Crystal, Symmetry, System, Method, Volume [Å³/atom]
Cs5AgCl4, I4/mmm, +1.6% uniaxial strain along [001], GGA-PBEsol, 43.1